r2SCAN run on K2Sb4S7 (R-3m) (remark: the magnetic order is undecided) finished: largest atomic moment = 0.13 μB, magnetisation = 0.02 T, size of the spin polarisation at Fermi level = 19 %, lead of parallel spins over the best other order = 2 meV per magnetic atom
r2SCAN run on Ba10Ru6O31 (P31m) (remark: the magnetic order is undecided) finished: largest atomic moment = 0.43 μB, magnetisation = 0.09 T, lead of parallel spins over the best other order = 0.0 meV per magnetic atom
r2SCAN+U+rVV10 run on Co7Si12O24Cl14 (P-3) (remark: the magnetic order is undecided) finished: largest atomic moment = 2.66 μB, magnetisation = 0.25 T, lead of parallel spins over the best other order = 0.0 meV per magnetic atom
r2SCAN run on FeNiSi2 (P21) (remark: the magnetic order is undecided) finished: largest atomic moment = 0.50 μB, magnetisation = 0.00 T, size of the spin polarisation at Fermi level = 0.00 %, lead of parallel spins over the best other order = -2 meV per magnetic atom
r2SCAN+U run on Mn2PtO6 (Pbcn) finished: largest atomic moment = 2.57 μB, magnetisation = 0.00 T, lead of parallel spins over the best other order = -22 meV per magnetic atom
r2SCAN run on AgPdO3 (Cmmm) (remark: the magnetic order is undecided) finished: largest atomic moment = 0.20 μB, magnetisation = 0.06 T, size of the spin polarisation at Fermi level = 18 %, lead of parallel spins over the best other order = 1.4 meV per magnetic atom
r2SCAN+rVV10 run on TiMo2Te6 (Cm) (remark: the magnetic order is undecided) finished: largest atomic moment = 0.51 μB, magnetisation = 0.00 T, size of the spin polarisation at Fermi level = 0.00 %, lead of parallel spins over the best other order = -4 meV per magnetic atom
r2SCAN run on V2CrMnSi (Cm) finished: largest atomic moment = 2.84 μB, magnetisation = 0.00 T, size of the spin polarisation at Fermi level = 0.00 %, lead of parallel spins over the best other order = -135 meV per magnetic atom